First-principles data

With r2SCAN with semicore states, we obtain for an In atom (bonded to 4 O at 2.05 to 2.10 Å) in low-density non-crystalline InGaZnO4 (mass density 4.75 g/cm³) (quenched sample no. 8, free of defects) (remark: such values missed their lab check, which had only other elements; a learned potential made the glass; the sign means little, as η is near 1) a ¹¹⁵In NQCC (C_Q) of 154 MHz.
With LAK on r2SCAN geometries, we obtain for an In atom (bonded to 5 O; 3.00 Å from the defect) at interstitial H (charge -1; as H on metal; nearest metals In at 1.8 Å, Zn at 1.8 Å, In at 3.0 Å, Zn at 3.1 Å and Zn at 3.2 Å) in non-crystalline In–Ga–Zn oxide with [In]:[Ga]:[Zn] = 2:1:2 (remark: such values missed their lab check, which had only other elements; a learned potential made the glass; usually not the lowest form at this charge) a ¹¹⁵In NQCC (C_Q) of -179 MHz.
Calculations on an In atom (bonded to 5 O; to 6 O without the defect; 2.06 Å from the defect) at an O vacancy (charge 0; the missing O was bonded to 2 In and 2 Zn; nearest metals In at 2.1 Å, Zn at 2.1 Å, Zn at 2.6 Å, In at 3.2 Å and In at 3.5 Å) in non-crystalline In–Ga–Zn oxide with [In]:[Ga]:[Zn] = 4:2:3 with HSE06 on r2SCAN geometries (remark: such values missed their lab check, which had only other elements; a learned potential made the glass; it may ionize in a larger cell; includes a lasting rearrangement of the glass) yield a ¹¹⁵In NQCC (C_Q) of 363 MHz.
Calculations on an In atom (bonded to 5 O at 2.12 to 2.37 Å) in non-crystalline In–Ga–Zn oxide with [In]:[Ga]:[Zn] = 1:1:4 (quenched sample no. 3, free of defects) with LAK on r2SCAN geometries (remark: such values missed their lab check, which had only other elements; a learned potential made the glass) yield a ¹¹⁵In NQCC (C_Q) of -195 MHz.
Calculations on an In atom (neighbours O at 2.03, 2.12, 2.26 and 2.27 Å; H at 1.74 Å; nearest metal In at 3.15 Å; 1.74 Å from the defect) at an O vacancy holding two H (charge 0; as two H on metals; the missing O was bonded to 4 In; nearest metals In at 2.1 Å, In at 2.4 Å, In at 2.7 Å, In at 2.8 Å and In at 3.5 Å) in In2O3 in the amorphous phase with r²SCAN (remark: such values missed their lab check, which had only other elements; a learned potential made the glass; includes a lasting rearrangement of the glass) yield a ¹¹⁵In NQCC (C_Q) of -465 MHz and a ηQ of 0.37.
With LAK on r2SCAN geometries, we obtain for an In atom (bonded to 4 O; to 5 O without the defect; 2.71 Å from the defect) at an O vacancy (charge +2; the missing O was bonded to 3 In and 1 Zn; nearest metals Zn at 2.3 Å, In at 2.3 Å, In at 2.4 Å, In at 2.7 Å and Zn at 3.1 Å) in amorphous In-Ga-Zn oxide (In:Ga:Zn = 10:1:1) (remark: such values missed their lab check, which had only other elements; a learned potential made the glass) a ¹¹⁵In NQCC (C_Q) of 262 MHz.
Calculations on an In atom (bonded to 6 O; 3.86 Å from the defect) at interstitial H (charge -1; as H on metal; nearest metals In at 1.9 Å, In at 2.0 Å, Zn at 2.5 Å, Ga at 2.7 Å and Zn at 3.1 Å) in non-crystalline In–Ga–Zn oxide with [In]:[Ga]:[Zn] = 2:2:1 with r²SCAN (remark: such values missed their lab check, which had only other elements; a learned potential made the glass; usually not the lowest form at this charge; includes a lasting rearrangement of the glass) yield a ¹¹⁵In NQCC (C_Q) of -171 MHz and a ηQ of 0.51.
Calculations on an In atom (bonded to 6 O at 2.07 to 2.35 Å) in non-crystalline In–Ga–Zn oxide with [In]:[Ga]:[Zn] = 4:1:1 (quenched sample no. 4, free of defects) with r²SCAN (remark: such values missed their lab check, which had only other elements; a learned potential made the glass; the sign means little, as η is near 1) yield a ¹¹⁵In NQCC (C_Q) of 239 MHz and a ηQ of 0.92.